Simulation summary

With HSE06 (relaxed in HSE06) + transition-state theory with r2SCAN prefactors, we obtain for interstitial H in amorphous Al-Sn-Zn oxide (Al:Sn:Zn = 1:2:4) (mean over sites) (remark: a learned potential made the glass; not checked against measurements; in r2SCAN it would probably ionise first at some sites; leaves out hops that are too fast for the theory, which lowers the mean) a log10(k/s⁻¹) of the lowest-barrier metal-to-metal H hop at 100 °C, q = -1 of 2.6, a log10(k/s⁻¹) of the lowest-barrier metal-to-metal H hop at 250 °C, q = -1 of 5.6 and a log10(k/s⁻¹) of the lowest-barrier metal-to-metal H hop at 400 °C, q = -1 of 7.2.
Calculations on the band of the antisymmetric C-H stretch of CH2 bonded to C and Si (mixed with the antisymmetric C-H stretch of CH2 bonded to two C; one mode per cell) at the reacting site after the step Si-H* + Si(nPr)(OMe)3 → Si-Si(nPr)(OMe)2* + MeOH on H-passivated Si(100)-2×1 surface made up of H–Si–Si–H dimers (lateral cell size 1.2 nm²) with r2SCAN+rVV10 (remark: not checked against measurements; the product may have lower forms) yield an I_IR per cell (E ⊥ surface) of 5.4 km/mol.
With harmonic transition-state theory on optB88-vdW//rev-vdW-DF2, we obtain for the reaction CH4* → CH3* + H* on Si-terminated MnP-type RhSi(011) (axes b < a < c) precovered with 8.8 CH3 per nm² (1.58 nm² cell) (remark: the same calculation in rev-vdW-DF2 missed its lab check on clean surfaces' barriers; the layer has a lower arrangement that the search missed; the barrier may be too high, as the path starts above the reactants' lowest state; counts from the reactant's rearranged layer; the top may be too high, as its layer is in a higher form than the reactant's; the search may have missed a lower arrangement of the layer; the barrier may be too low, as DFT didn't follow the whole path) a log10 γ (reaction probability per gas-phase collision with the surface, no blocking by the layer, 300 °C) of -18.9.
With PBE0-D3(BJ)//ωB97X-D3(BJ), we obtain for the gas-phase dissociative ionization e⁻ + WCl5(NHtBu) → WCl5 + NHtBu⁺ (rearranged) + 2 e⁻ (remark: not checked against measurements) a thermochemical onset at 0 K of 7.11 eV.
With r2SCAN on HSE06 geometries, we obtain for Sr on Hf's site in HfO2 (space group Pca21) (charge -1, spin 1/2, about C1 symmetry, nucleus: Hf with 7 O at 2.02 to 2.24 Å, 2.08 Å from the atom with the most spin) (remark: this charge is never the stable one; the electron may be partly the host's own; the isotropic part lacks core polarization) a ¹⁷⁷Hf Fermi contact hyperfine interaction of -22.7 MHz and a ¹⁷⁷Hf dipolar HFC A_dip (A∥ = A_iso + 2A_dip) of -0.78 MHz.
Calculations on the etch step (*O)2SiF2 + ClF3(g) → (*O)SiF3 + *OClF2 (ClF3 breaking the Si-O back bond; once the site has reacted with 1 HF) on amorphous SiO₂ with a surface F coverage of 4.1 nm⁻² (Si site with initial bond lengths Si-F 1.56, 1.57 Å and Si-O 1.60, 1.60 Å, breaking the 1.60 Å bond, 1.45 nm² cell) with HSE06-D3(BJ)//r2SCAN+rVV10 (remark: r2SCAN+rVV10 missed its lab check on barriers; a lower path may exist; one patch of a glass that a learned potential made; one site of one small amorphous model; the surface is metastable, as it has a lower form) yield a forward barrier from the adsorbed state of 0.78 eV, an E_TS (relative to separated reactants) of 0.51 eV, a backward activation energy E_a,b of 0.77 eV and a largest energy rise from any state to a later one on the reaction profile (overall barrier) of 0.78 eV.
With rev-vdW-DF2, we obtain for Mo(C₆H₆)₂ on the Si-terminated tetragonal MoSi₂(112) surface at an initial Cl coverage of 6.1 atoms/nm² (simulation cell of 1.65 nm² in the surface plane) (remark: the surface itself rearranges; includes a transfer of charge that depends on the cell, and is probably overstated; the search may have missed a lower arrangement of the layer; may include a further rebuilding of the surface) a q_Bader(ads) of 0.63 e, a change in work function due to adsorption of -1.78 eV and a largest harmonic frequency of the adsorbed species of 3116 1/cm.
With r²SCAN, we obtain for (100) cleavage with Se replacing Mo atoms at the fracture plane in Mo (molybdenum) (space group #229) (Γ_Se = 2.52 nm⁻² (1 per 4 primitive 2D cells), cell charge q = 0, cut between atomic planes spaced by 1.58 Å, post-cleavage state with Se on the geometry-optimized surface) (remark: r2SCAN probably overstates the clean faces' magnetism) a work function Φ (of the face with Se) of 3.39 eV.
Calculations on the process SnCl₄(OH₂)(g) + e⁻ → SnCl₃(OH₂)(g) + Cl⁺(g) + 2e⁻ with CCSD(T)//ωB97X-D3(BJ) (remark: not checked against measurements) yield a thermochemical onset at 0 K of 16.41 eV.
With harmonic transition-state theory on optB88-vdW//rev-vdW-DF2, we obtain for CH₃OH* → CH₂OH* + H* over the clean Al-terminated D023-ZrAl₃(110) surface (remark: the same calculation in rev-vdW-DF2 missed its lab check on barriers) a log₁₀ of the forward rate constant k_f (s⁻¹) at 200 °C of -3.7, a log₁₀ of the forward rate constant k_f (s⁻¹) at 300 °C of -0.9, a log₁₀ of the forward rate constant k_f (s⁻¹) at 400 °C of 1.1, a log10 k_b (s⁻¹ per site, unit coverages) at 300 °C of -2.5 and a log10 of the reactive sticking coefficient at 300 °C of -10.4.
Calculations on a Zn atom (neighbours O at 1.95, 1.97, 1.99 and 2.02 Å; nearest metal Zn at 2.90 Å; 2.44 Å from the defect) at interstitial H (charge +1; as a hydroxyl; nearest metals Zn at 2.4 Å, Zn at 2.6 Å, Zn at 3.1 Å, Ga at 3.1 Å and Zn at 3.1 Å) in amorphous gallium zinc oxide with an atomic Ga:Zn ratio of 1:5 with HSE06 on r2SCAN geometries (remark: such values missed their lab check; a learned potential made the glass) yield a C_Q (e²qQ/h) of ⁶⁷Zn of 18.2 MHz and a quadrupolar asymmetry parameter η_Q of 0.69.
Calculations on antipolar orthorhombic (Pbca) Hf₀.₅Zr₀.₅O₂ doped with 12.5 cat.% Al, charge-compensated by oxygen vacancies on 3.12% of the O sites (epitaxially strained to the (111) plane of the polar phase at +2% biaxial strain, in its own lowest-energy orientation, single Hf₁₄Zr₁₄Al₄O₆₂ SQS) with r2SCAN+rVV10 yield an effective coordination number (ECN) of O of 3.2 and a mean bond length around O of 2.102 angstrom.
Calculations on the etch step (*N)(*O)2SiF + H2O(g) → (*O)2SiF(OH) + *NH (H2O breaking the Si-N back bond) on amorphous Si2N2O with 1.7 NH2, 3.4 OH and 3.4 NH per nm² (at the Si that starts bonded to F at 1.59, O at 1.62, O at 1.62 and N at 1.70 Å, whose 1.70 Å bond breaks, 1.18 nm² cell) with transition-state theory on rev-vdW-DF2//r2SCAN+rVV10 (remark: r2SCAN+rVV10 missed its lab check on barriers; a lower path may exist; its edge-sharing tetrahedra may be unusually reactive; one patch of a glass that a learned potential made; one site of one small amorphous model; the path runs on past a lower adduct; the surface is metastable, as it has a lower form) yield a base-10 logarithm of the reaction rate in s⁻¹ per unoccupied site, starting from the gaseous reactant at 1 Torr and 250 °C of -5.3, a base-10 logarithm of the reaction rate in s⁻¹ per unoccupied site, starting from the gaseous reactant at 1 Torr and 600 °C of -2.3, a log₁₀ of the surface reaction rate constant k (s⁻¹) from the adsorbed state at 25 °C of -12.2, a log₁₀ of the surface reaction rate constant k (s⁻¹) from the adsorbed state at 250 °C of -1.6 and a log₁₀ of the surface reaction rate constant k (s⁻¹) from the adsorbed state at 600 °C of 4.1.
With rev-vdW-DF2, we obtain for CH₃CHI adsorbed on Ru(0001) precovered with 1.3 dmpd per nm² (1.59 nm² cell, dmpd: 2,4-dimethylpentadienyl) (remark: this method missed its lab check on clean surfaces) a formation energy (gas-phase references: CH₄, HI, H₂) of 0.51 eV.
Calculations on an oxygen vacancy defect (VO) in bromellite (beryllium monoxide) (total magnetization (μB): 0 for q = 0, 1 for q = -1) with HISS (remark: one charge is never the lowest (negative U)) yield a generalized coordinate change ΔQ, charge states 0/-1 of 1.38 amu^½ Å and a maximum ionic displacement between the 0 and -1 charge states of 0.21 angstrom.
With r²SCAN, we obtain for an In atom (neighbours O at 2.13, 2.16, 2.19 and 2.20 Å; H at 1.83 Å; nearest metal Ga at 3.04 Å; 1.82 Å from the defect) at an O vacancy holding one H (charge -1; as H on metal; the missing O was bonded to 4 In; nearest metals In at 2.0 Å, In at 2.2 Å, In at 2.4 Å, In at 2.6 Å and Ga at 3.4 Å) in amorphous In-Ga oxide (In:Ga = 2:1) (remark: not checked against measurements; a learned potential made the glass; it may ionize in a larger cell; metals trap two of the electrons, and in HSE06 such forms are almost never as stable as charge +1; includes a lasting rearrangement of the glass; without the cell's charged background, about 0.2 eV higher per unit of positive charge; with the core hole its sign may differ) an initial-state In 1s core-level shift (CLS) from the mean In binding energy in the defect-free film of 0.93 eV and an In 1s binding energy shift without final-state effects, relative to the same atom in the absence of the defect of 0.76 eV.